Computed values

According to PET-OMat-S (machine-learned potential), CdCu3SnSiO8 (R3m) (-2% biaxial strain in the (0001) plane) has an average volume per atom of 11.5 Å^3/atom.
At the PET-OMAD-S (machine-learned potential) level, orthorhombic ScNbSi (Fmmm) shows an average volume per atom of 17.1 Å^3/atom.